Compound; Case; Functional; μ_after − μ_before for the surface in this step (per cell, outward component, without any gaseous product) [e Å]
SiO₂(101) (α-cristobalite, 4.9 single silanols/nm²); reaction O-H* + SnCl4 → O-SnCl3* + HCl (first ligand exchange), cell area 1.63 nm²; r2SCAN+rVV10; 0.28